Computed values

MgWO4 in P2/c, monoclinic; r2SCAN; rms atomic displacement of magnesium per Cartesian direction at 0 K: 0.050 Å; rms atomic displacement of tungsten per Cartesian direction at 0 K: 0.028 Å; rms atomic displacement of oxygen per Cartesian direction at 0 K: 0.056 Å
Ca2YMoO6 in P2_1/c, monoclinic; r2SCAN+U; rms atomic displacement of calcium per Cartesian direction at 0 K: 0.050 Å; rms atomic displacement of yttrium per Cartesian direction at 0 K: 0.035 Å; rms atomic displacement of molybdenum per Cartesian direction at 0 K: 0.031 Å; rms atomic displacement of oxygen per Cartesian direction at 0 K: 0.060 Å
Li2EuSiO4 in P3_121, trigonal; r2SCAN; rms atomic displacement of lithium per Cartesian direction at 0 K: 0.078 Å; rms atomic displacement of europium per Cartesian direction at 0 K: 0.034 Å; rms atomic displacement of silicon per Cartesian direction at 0 K: 0.041 Å; rms atomic displacement of oxygen per Cartesian direction at 0 K: 0.056 Å
LiSr2(CN2)Br3 in Fd-3m; r2SCAN; rms atomic displacement of lithium per Cartesian direction at 0 K: 0.116 Å; rms atomic displacement of strontium per Cartesian direction at 0 K: 0.047 Å; rms atomic displacement of carbon per Cartesian direction at 0 K: 0.059 Å; rms atomic displacement of nitrogen per Cartesian direction at 0 K: 0.065 Å; rms atomic displacement of bromine per Cartesian direction at 0 K: 0.054 Å
ordered Mg0.5Zn0.5Se0.5S0.5 in P3m1, trigonal; r2SCAN; rms atomic displacement of magnesium per Cartesian direction at 0 K: 0.059 Å; rms atomic displacement of zinc per Cartesian direction at 0 K: 0.050 Å; rms atomic displacement of selenium per Cartesian direction at 0 K: 0.045 Å; rms atomic displacement of sulfur per Cartesian direction at 0 K: 0.052 Å
Ga2CrMoO6 in C2/c, monoclinic; r2SCAN+U; rms atomic displacement of gallium per Cartesian direction at 0 K: 0.036 Å; rms atomic displacement of chromium per Cartesian direction at 0 K: 0.036 Å; rms atomic displacement of molybdenum per Cartesian direction at 0 K: 0.031 Å; rms atomic displacement of oxygen per Cartesian direction at 0 K: 0.053 Å
RbZnBe3F9 in P-6c2, hexagonal; r2SCAN; rms atomic displacement of rubidium per Cartesian direction at 0 K: 0.056 Å; rms atomic displacement of zinc per Cartesian direction at 0 K: 0.044 Å; rms atomic displacement of beryllium per Cartesian direction at 0 K: 0.062 Å; rms atomic displacement of fluorine per Cartesian direction at 0 K: 0.069 Å
Cs4CdNi3F12 in R-3m, rhombohedral; r2SCAN+U; rms atomic displacement of cesium per Cartesian direction at 0 K: 0.044 Å; rms atomic displacement of cadmium per Cartesian direction at 0 K: 0.037 Å; rms atomic displacement of nickel per Cartesian direction at 0 K: 0.042 Å; rms atomic displacement of fluorine per Cartesian direction at 0 K: 0.066 Å
LiAg3Ir2O6 in C2/m, monoclinic; r2SCAN; rms atomic displacement of lithium per Cartesian direction at 0 K: 0.096 Å; rms atomic displacement of silver per Cartesian direction at 0 K: 0.042 Å; rms atomic displacement of iridium per Cartesian direction at 0 K: 0.028 Å; rms atomic displacement of oxygen per Cartesian direction at 0 K: 0.056 Å
SrLaNiO4 in Cmcm, orthorhombic; r2SCAN+U; rms atomic displacement of strontium per Cartesian direction at 0 K: 0.037 Å; rms atomic displacement of lanthanum per Cartesian direction at 0 K: 0.033 Å; rms atomic displacement of nickel per Cartesian direction at 0 K: 0.034 Å; rms atomic displacement of oxygen per Cartesian direction at 0 K: 0.062 Å
CsSbF6 in R-3, rhombohedral; r2SCAN; rms atomic displacement of cesium per Cartesian direction at 0 K: 0.051 Å; rms atomic displacement of antimony per Cartesian direction at 0 K: 0.044 Å; rms atomic displacement of fluorine per Cartesian direction at 0 K: 0.079 Å
TbNiGa2 in Cmcm; r2SCAN; rms atomic displacement of terbium per Cartesian direction at 0 K: 0.034 Å; rms atomic displacement of nickel per Cartesian direction at 0 K: 0.043 Å; rms atomic displacement of gallium per Cartesian direction at 0 K: 0.043 Å
Li2Ni3AsO8 in R-3, rhombohedral; r2SCAN+U; rms atomic displacement of lithium per Cartesian direction at 0 K: 0.079 Å; rms atomic displacement of nickel per Cartesian direction at 0 K: 0.035 Å; rms atomic displacement of arsenic per Cartesian direction at 0 K: 0.032 Å; rms atomic displacement of oxygen per Cartesian direction at 0 K: 0.050 Å
Nb3B2 in P4/mbm, tetragonal; r2SCAN; rms atomic displacement of niobium per Cartesian direction at 0 K: 0.029 Å; rms atomic displacement of boron per Cartesian direction at 0 K: 0.056 Å
Cu2O(SeO3) in P213; r2SCAN; rms atomic displacement of copper per Cartesian direction at 0 K: 0.043 Å; rms atomic displacement of selenium per Cartesian direction at 0 K: 0.039 Å; rms atomic displacement of oxygen per Cartesian direction at 0 K: 0.063 Å
Gd3NbO7 in Pnma, orthorhombic; r2SCAN; rms atomic displacement of gadolinium per Cartesian direction at 0 K: 0.032 Å; rms atomic displacement of niobium per Cartesian direction at 0 K: 0.032 Å; rms atomic displacement of oxygen per Cartesian direction at 0 K: 0.059 Å
Ag2CdSiTe4 in I-42m, tetragonal; r2SCAN+rVV10; rms atomic displacement of silver per Cartesian direction at 0 K: 0.055 Å; rms atomic displacement of cadmium per Cartesian direction at 0 K: 0.050 Å; rms atomic displacement of silicon per Cartesian direction at 0 K: 0.052 Å; rms atomic displacement of tellurium per Cartesian direction at 0 K: 0.043 Å
CaCrO(PO4) in C2/c; r2SCAN+U; rms atomic displacement of calcium per Cartesian direction at 0 K: 0.053 Å; rms atomic displacement of chromium per Cartesian direction at 0 K: 0.037 Å; rms atomic displacement of phosphorus per Cartesian direction at 0 K: 0.038 Å; rms atomic displacement of oxygen per Cartesian direction at 0 K: 0.055 Å
K2MnNb6Cl18 in R-3, rhombohedral; r2SCAN+U; rms atomic displacement of potassium per Cartesian direction at 0 K: 0.083 Å; rms atomic displacement of manganese per Cartesian direction at 0 K: 0.052 Å; rms atomic displacement of niobium per Cartesian direction at 0 K: 0.035 Å; rms atomic displacement of chlorine per Cartesian direction at 0 K: 0.056 Å
clathrate-I Ba4Au3Si20; r2SCAN; rms atomic displacement of barium per Cartesian direction at 0 K: 0.044 Å; rms atomic displacement of gold per Cartesian direction at 0 K: 0.033 Å; rms atomic displacement of silicon per Cartesian direction at 0 K: 0.050 Å
LaScS3 in Pnma, orthorhombic; r2SCAN; rms atomic displacement of lanthanum per Cartesian direction at 0 K: 0.039 Å; rms atomic displacement of scandium per Cartesian direction at 0 K: 0.046 Å; rms atomic displacement of sulfur per Cartesian direction at 0 K: 0.053 Å
MgNiF5 in P2_1/c, monoclinic; r2SCAN+U; rms atomic displacement of magnesium per Cartesian direction at 0 K: 0.053 Å; rms atomic displacement of nickel per Cartesian direction at 0 K: 0.037 Å; rms atomic displacement of fluorine per Cartesian direction at 0 K: 0.062 Å
Sr2ZnPN in P2_1/m, monoclinic; r2SCAN; rms atomic displacement of strontium per Cartesian direction at 0 K: 0.042 Å; rms atomic displacement of zinc per Cartesian direction at 0 K: 0.044 Å; rms atomic displacement of phosphorus per Cartesian direction at 0 K: 0.054 Å; rms atomic displacement of nitrogen per Cartesian direction at 0 K: 0.061 Å
Ca2InN in Cmcm, orthorhombic; r2SCAN; rms atomic displacement of calcium per Cartesian direction at 0 K: 0.049 Å; rms atomic displacement of indium per Cartesian direction at 0 K: 0.050 Å; rms atomic displacement of nitrogen per Cartesian direction at 0 K: 0.062 Å